Au₂RhMn₂ (I4/mmm) by r2SCAN → formation energy -0.35 eV per atom
low-cristobalite gallium(III) phosphate by HSE06 → formation energy -2.25 eV per atom [measured: GaPO4 (trigonal, P3121): formation enthalpy -1413 kJ/mol]
SBr2·H2O (P21) by r²SCAN+D4 → formation energy -0.47 eV per atom
PbInRh₃S₂ (R3̄m) by r2SCAN → formation energy -0.55 eV per atom
GaRhMn₆ (P4/mmm) by r2SCAN → formation energy -0.21 eV per atom
alpha-lithium metagallate by PBE0 → formation energy -2.07 eV per atom
AuLaSb (P6₃/mmc) by r2SCAN → formation energy -1.12 eV per atom
Rb2FeScO4 (Pc) by r²SCAN+rVV10 → formation energy -2.35 eV per atom